First-principles data

[HSE06] Pt4Ag2Se3S3 in P3m1: formation enthalpy = -0.44 eV atom⁻¹
[r2SCAN] YZrB4 in P6/mmm, no. 191, neutral vacant B site (Va_B), 24 atoms per supercell: mean radial displacement of the defect's first coordination shell (positive outward) = 0.192 Å, displacement d_max of the most displaced host atom = 0.192 Å
[BEEF-vdW] B2 TiRu, Sc dopant on a Ru site (Sc_Ru), 6.25% Sc substitution: mean density of states in a window of roughly ±0.4 eV centred on EF = 0.487 states/eV per atom
[PET-OMat-S (machine-learned potential)] Pd3Au3Ga2 in P-62m, no. 189, Zn dopant on a Pd site (Zn_Pd), 1 out of 9: substitutional energy = 0.64 eV
[r2SCAN+D3(BJ)] BiAs3S6 in P21/m, no. 11: formation enthalpy = -0.25 eV atom⁻¹
[PBEsol] (11-20) Zr2Ti2CN3 surface in R3m, no. 160, 7.8 Å thick layer: surface formation energy = 3.02 J/m²
[PET-OMAD-S (machine-learned potential)] Sr2Ag in Pnma, no. 62: bulk modulus = 19 GPa
[PBEsol] NaBaNb2O6 in P4/mmm, no. 123, Sr dopant on a Ba site (Sr_Ba), 16.7% Sr substitution: mean density of states in a window of roughly ±0.4 eV centred on EF = 0.163 states/eV per atom
[HSE06] low-cristobalite beryllium difluoride, neutral F self-interstitial (F_i), 48 atoms per supercell: displacement d_max of the most displaced host atom = 0.841 Å
[PBEsol+SOC] (100) U2Co2Sn surface in P4/mbm, no. 127, 7.2 Å thick layer: surface formation energy = 1.92 J/m²
[PET-OMat-S (machine-learned potential)] NbFeNiGa in I-4m2, Pt substituting for Fe, 1 in 8: substitutional energy = -0.80 eV
[HSE06] (10-10) Y2RuIn3 surface in P63/mmc, no. 194, 5.0 Å thick layer: mean density of states in a window of roughly ±0.2 eV centred on EF = 0.560 states/eV per atom
[TM] (101) Pd2AgCu3 surface in P4/mmm, no. 123, 5.7 Å thick layer: mean density of states in a window of roughly ±0.2 eV centred on EF = 0.381 states/eV per atom
[r2SCAN+rVV10] InNbO3 in R-3, no. 148, isolated sheet, 4 monolayers: EA = 3.49 eV
[PET-OMat-S (machine-learned potential)] Zn2STe in R3m, neutral Te vacancy (site 2 of 2), 32-atom cell, from the pure elements: E_f = 2.62 eV
[PET-MAD-S 1.6 (machine-learned potential)] Ta2WMoSe8 in P1, S substituting for Se (site 7 of 8), 1 in 16 (remark: doubtful: it includes the strain energy of another functional's geometry): substitutional energy = -0.40 eV
[rVV10] Ag2TcI6 in R-3, no. 148, Bi dopant on a Tc site (Bi_Tc), 1 out of 4: mean density of states in a window of roughly ±0.4 eV centred on EF = 0.833 states/eV per atom
[r2SCAN+SOC] plutonium monoarsenide in Fm-3m, no. 225: net magnetic moment μ = 2.40 μB per atom; vs experiment: saturation moment per atom = 0.175 μB
[PBEsol] CoPt7 in Fm-3m, no. 225: mean density of states in a window of roughly ±0.4 eV centred on EF = 1.378 states/eV per atom, spin polarisation near the Fermi level = -29.04 %, shear modulus (VRH average) = 91.87 GPa, Hill-averaged Young's modulus = 248.3 GPa, elastic constant C11 = 371.3 GPa, elastic constant C12 = 231.9 GPa
[PBEsol] CrTaC2 in R-3m, no. 166, Mn dopant on a Cr site (Mn_Cr), 25% Mn substitution: mean density of states in a window of roughly ±0.4 eV centred on EF = 0.512 states/eV per atom, spin polarisation near the Fermi level = 21.94 %, net magnetic moment of the simulation cell (spin only) = 6.658 μB, largest atomic spin magnetic moment = 1.880 μB
[v2-sregTM] (100) Pd5In2Ge surface in Pbam, no. 55, 5.6 Å thick layer: mean density of states in a window of roughly ±0.2 eV centred on EF = 0.433 states/eV per atom
[revPBE0] MgGaAlO4 in C2/m, Cd substituting for Ga, 1 in 6: calculated max. energy gap near EF = 3.502 eV, net magnetic moment of the simulation cell (spin only) = 1 μB, largest atomic spin magnetic moment = 0.700 μB
[LDA] (010) CrCoP surface in Pnma, no. 62, 5.2 Å thick layer (remark: doubtful: the run may have ended in a false, metastable or unconverged electronic or spin state): mean density of states in a window of roughly ±0.2 eV centred on EF = 1.958 states/eV per atom, largest atomic spin magnetic moment = 0.000 μB
[HSE06] cubic calcium difluoride: calculated max. energy gap near EF = 9.350 eV, calculated E_LUMO − E_HOMO = 9.350 eV; vs experiment: band gap = 12.2 eV (fluorite, low temperature)
[r2SCAN] V2MoPd in P4/mmm, no. 123: formation enthalpy = -0.11 eV atom⁻¹
[v2-sregTM] MgScAu2 in P63/mmc, no. 194: mean density of states in a window of roughly ±0.4 eV centred on EF = 0.564 states/eV per atom
[PBEsol] Zr4SiC2 in P21/m, no. 11, neutral Si-on-C antisite defect (Si_C), 28-site supercell, all Δμ = 0 relative to the elemental phases: E_f = 1.77 eV
[LDA] LaCuS2 in P21/c, no. 14, I dopant on a S site (I_S) (3-fold site), 1 out of 16: calculated max. energy gap near EF = 0.836 eV, calculated E_LUMO − E_HOMO = 0.000 eV
[HSE06] Nb3Pd2 in I4/mmm, no. 139, neutral vacant Pd site (Va_Pd), 25 atoms per supercell: mean density of states in a window of roughly ±0.4 eV centred on EF = 0.644 states/eV per atom
[HSEsol] nickel(IV) oxide in P63mc, no. 186, isolated sheet, 1 ML: IP = 9.89 eV
[LDA] Hf2VS3Se3 in P1, no. 1, neutral S-on-Hf antisite defect (S_Hf) (next to 4 S and 2 Se), 36 atoms per supercell: mean density of states in a window of roughly ±0.4 eV centred on EF = 0.361 states/eV per atom, spin polarisation near the Fermi level = 63.91 %, net magnetic moment of the simulation cell (spin only) = 4.029 μB, largest atomic spin magnetic moment = 1.123 μB
[r2SCAN] InAl5Sb6 in Pm, no. 6, neutral vacant Sb site (Va_Sb) (site 5 of 6), 24 atoms per supercell: mean radial displacement of the defect's first coordination shell (positive outward) = -0.191 Å, displacement d_max of the most displaced host atom = 0.724 Å